Computed values

SnSTe in Imma, No. 74; HSE06; DOS within ~0.4 eV of EF 0.180 states/eV per atom